Simulation summary

[PBE0-D3(BJ)] gaseous As(OEt)3: shortest As-O bond length (center to ligand) = 1.757 Å, longest center-to-ligand As-O distance = 1.790 Å, IAO partial charge of the central As atom = 1.24 e, central-atom As charge from Bader charge analysis = 1.80 e